Calculated properties

silver chloride AgCl [P6_3mc, #186] by PBE -> reciprocal of the direction-averaged inverse hole effective mass 0.903 m_0